Computed values

[MACE-MPA-0 (machine-learned potential)] RuIr3O8 (ruthenium iridium oxide) (R-3, rhombohedral): bulk modulus = 264 GPa